DFT results

With RPBE, we obtain for the (001) surface of Ag9Au2Sb in C2/m (remark: relaxed again to a volume 11% larger than its try's) an adsorption energy of S by RPBE of 0.49 eV. With RPBE, we obtain for AgHg (001) in Pmma (remark: relaxed again to a volume 9% larger than its try's) an adsorption energy of S by RPBE of 0.14 eV.